1. SnMe4 adsorbed on α-cristobalite SiO2(101) with 4.9 single silanols per nm², molecular adsorption, coverage 0.61 nm⁻²: rev-vdW-DF2//r2SCAN+rVV10 (remark: the same calculation in r2SCAN+rVV10 missed its lab check) energy of adsorption, negative when adsorption is favorable -0.41 eV
2. Co(EtCp)2 adsorbed on hydroxylated α-Al2O3(0001), with 15.3 bridging OH per nm², molecular adsorption, coverage 0.73 nm⁻²: HSE06-D3//r2SCAN+rVV10 (remark: not checked against measurements) energy of adsorption, negative when adsorption is favorable -1.09 eV
3. adsorbed TiCl4 on amorphous HfO2 at an OH coverage of 6.7 groups per nm², molecular adsorption, coverage 0.84 nm⁻²: rev-vdW-DF2//r2SCAN+rVV10 (remark: not checked against measurements; one small patch, and a learned potential made the glass; a bond of the surface opens) energy of adsorption, negative when adsorption is favorable -1.87 eV
4. octafluorocyclobutane adsorbed on Si(110), with one H on each top Si atom, molecular adsorption, coverage 0.80 nm⁻²: ωB97M-V//r2SCAN+rVV10 (remark: not checked against measurements) energy of adsorption, negative when adsorption is favorable -0.31 eV
5. Zn(C2H5)2(ads) on F-precovered Mo(110) with an F areal density of 10.7 × 10^14 cm⁻², periodic surface cell of 1.12 square nanometres: RPBE//rev-vdW-DF2 (remark: the same calculation in rev-vdW-DF2 missed its lab check on clean surfaces; the layer rearranges into a higher form than its reference, and a lower one may exist; an adsorbed state may be short-lived; the layer has a lower arrangement that the search missed) E_ad (negative = bound) -0.04 eV
6. O2 on θ = 0.25 ML O (hcp hollows, 2×2) on Ru(0001), molecular adsorption, coverage 0.99 nm⁻²: r2SCAN+rVV10 (remark: not checked against measurements; at best metastable, as a reacted form is lower in r2SCAN+rVV10) energy of adsorption, negative when adsorption is favorable -2.06 eV
7. HI on bare NiSi(010), Miller indices referred to the Pnma cell with b as the short axis, molecular adsorption, coverage 0.89 nm⁻²: vdW-DF2 (remark: not checked against measurements; the thin slab distorts; at best metastable, as a reacted form is lower in r2SCAN+rVV10) energy of adsorption, negative when adsorption is favorable -0.30 eV